Q: What does r2SCAN give for ScFe6Ge4 (space group R-3m)?
A: The volume per atom is 14 Å³ per atom.